| Formula | Space group | Method | Effective mass of electrons [m0] |
|---|---|---|---|
| KAu₂PSe₄ | I222 | DFT (PBEsol) | 0.66 |